Computed values

At the DFT-PBEsol level, an indium atom occupying a zinc lattice site (site 1 of 2) in ordered Mg0.2Zn0.8 [C2/m] (substituted fraction x = 1/24) (remark: doubtful) shows a substitution energy of 0.2 eV.
According to DFT-PBEsol, ordered Zr0.8Ti0.2Zn [P4/mmm] has a volume of 17 A^3/atom.
At the MACE-MPA-0 (machine-learned potential) level, Y2CoZn [Fm-3m] shows a bulk modulus K of 74 GPa.
At the rev-vdW-DF2 level, a neutral arsenic vacancy in Ti6AuAs2 [P31m] (27-atom supercell, elemental reference states) (remark: doubtful: it includes the strain energy of another functional's geometry) shows a formation energy of 4.3 eV.
According to DFT-r2SCAN, a silicon atom occupying an arsenic lattice site in CsCl-type UAs (substituted fraction x = 1/16) (remark: doubtful: it includes the strain energy of another functional's geometry) has a substitution energy of 1.8 eV.
According to DFT-r2SCAN, Ti2CoPd [P4/mmm] has a ΔH_f of -0.4 eV atom⁻¹.
According to DFT-HSE06, a neutral oxygen vacancy (4-fold site) in Zr3PbO8 [I-42m] (24-atom supercell) has a calculated widest band gap in the vicinity of the Fermi level of 3.286 eV and a calculated HOMO-LUMO gap of 3.286 eV.
At the DFT (LDA) level, a sheet of HfTaSe2Te2 [Cm] (2 monolayers) shows a DOS near E_F (about ±0.2 eV) of 0.454 states/eV per atom.
According to r²SCAN+D4, a neutral aluminum-on-boron antisite in Ga2AlBAs4 [Cm] (48-atom supercell, elemental reference states) has a formation energy of -1.8 eV.
At the MACE-MPA-0 (machine-learned potential) level, a strontium atom occupying a barium lattice site in Ba2CuN2 [I4/mmm] (substituted fraction x = 1/10) shows a substitution energy of -0.1 eV.
At the DFT-PBEsol level, a zinc atom occupying a gallium lattice site in Pd5GaP [P4/mmm] (substituted fraction x = 1/4) shows a substitution energy of 0.5 eV.
At the DFT-r2SCAN level, a neutral hydrogen interstitial defect in RbKSe5 [Cm] (28-atom supercell, elemental reference states) shows a formation energy of 0.6 eV.
At the DFT-PBEsol level, a sheet of LiCN4H2O shows an electron affinity χ of 1.6 eV.
At the SevenNet-0 (machine-learned potential) level, a neutral scandium vacancy (site 1 of 2) in La3ScO6 [R-3] (40-atom supercell, elemental reference states) shows a formation energy of 12.5 eV.
At the vdW-DF-C09 level, LiSc2Ni [P4/mmm] shows a DOS near E_F (about ±0.4 eV) of 0.870 states/eV per atom.
According to DFT-PBEsol, ScCuGe [P-62m] has a volume of 16 A^3/atom.
According to DFT-r2SCAN, a neutral rhodium vacancy (site 2 of 2) in Ba2Rh [P-3m1] (36-atom host supercell, Ba-rich regime) has a formation energy of -0.6 eV.
At the DFT-HSE06 level, a (100) film of FeGe2 (thickness: approx. 9 Å) (remark: doubtful) shows a WF of 4.8 eV.
At the DFT-r2SCAN level, a zinc atom occupying a nickel lattice site (4-fold site) in CuNi5Te8 [I-4m2] (substituted fraction x = 1/10) shows a DOS near E_F (about ±0.4 eV) of 0.612 states/eV per atom.
At the PET-MAD-S 1.6 (machine-learned potential) level, a germanium atom occupying an aluminum lattice site (site 3 of 4) in GaAl2N2P [P1] (substituted fraction x = 1/8) shows a substitution energy of 2.9 eV.
According to r²SCAN+SOC, the (11-20) facet of ordered PdIn0.5Ga0.5 [P63/mmc] (8.3 Å thick) has a DOS near E_F (about ±0.2 eV) of 0.401 states/eV per atom.
According to vdW-DF-cx, the (010) facet of Sc6IrCo5 [Cmmm] (6.6 Å thick) (remark: doubtful) has a net magnetization of 0.0 μB/atom.
At the DFT-PBEsol level, HfTaMnAu9 [I4/mmm] shows a net magnetization of 0.4 μB/atom.
According to DFT-r2SCAN, Ta2NbSi2 [P4/mbm] has a DOS near E_F (about ±0.4 eV) of 0.514 states/eV per atom.
At the MACE-MPA-0 (machine-learned potential) level, an arsenic atom occupying a tellurium lattice site in Cu2HgGeSe2Te2 [C2] (substituted fraction x = 1/8) shows a substitution energy of 0.5 eV.
According to r²SCAN+D3(BJ), a phosphorus atom occupying a selenium lattice site (site 1 of 5) in HfSSe [P1] (substituted fraction x = 1/10) has a unit cell dimension a of 3.684 Å, a b-axis length of 6.968 Å, a length of lattice vector c of 14.20 Å, an average of the 3 shortest interatomic distances from the doping site of 2.547 Å and a relative variation of the volume per atom of -1.883 %.
According to PET-OMAD-S (machine-learned potential), Ta substituting for Hf (site 3 of 3) in Hf5Ti2C7 [P-1] (1 in 10) has a substitution energy of 0.1 eV.
At the MS-B86bl level, HfTiN [C2/m] (remark: doubtful: it includes the strain energy of another functional's geometry) shows a ΔH_f of -1.2 eV atom⁻¹.
At the HSE03 level, the (001) facet of ZrTa5Mo6 [Immm] (6.8 Å thick) shows a calculated band gap of 0.0 eV.
At the MS0 level, a ruthenium atom occupying a gold lattice site in δ-AuSn [P63/mmc] (substituted fraction x = 1/16) shows a DOS near E_F (about ±0.4 eV) of 0.354 states/eV per atom.
At the DFT-PBEsol level, the (0001) facet of Pd3Cu [P63/mmc] (8.9 Å thick) shows a WF of 5.2 eV.
At the DFT-r2SCAN level, a molybdenum atom occupying an antimony lattice site in Hf4C2SbTe [P-6m2] (substituted fraction x = 1/4) shows a unit cell dimension a of 3.435 Å, a length of lattice vector c of 13.59 Å, an average of the 6 shortest interatomic distances from the doping site of 2.797 Å and a relative variation of the volume per atom of -0.477 %.